{"formula": "trigonal PbRe2O6", "sg": "P-31m", "xc": "r2SCAN meta-GGA", "remark": "doubtful", "largest spin moment on one atom [μB]": 1.224}
{"formula": "monoclinic Mg4AsPN6", "sg": "Cm", "xc": "DFT (PBEsol)", "electron effective mass [m_e]": 0.33}
{"formula": "monoclinic YAgSn2S4", "sg": "P2/m", "case": "[001] axis strained uniaxially by -2%", "xc": "HSE06 hybrid DFT", "theoretical band gap [eV]": 0.97}
{"formula": "tetragonal SrMgO2", "sg": "P4/nmm", "xc": "r2SCAN meta-GGA", "formation energy [eV/atom]": -2.92}